According to r²SCAN molecular dynamics, one impact of a neutral 25 eV Ar atom on hydroxylated monoclinic HfO2(-111), with 2.3 terminal OH, 2.3 bridging OH and 2.3 H2O per nm² (incident along the normal, aimed at a point 0.1 Å from the highest Hf atom, on a line that passes 1.78 Å from O 1.0 Å below the top and 0.10 Å from Hf 2.1 Å below the top, slab at 0 K) (remark: not checked against measurements; one trajectory, not a mean) has a number of ruptured substrate bonds in the final configuration of 0.00.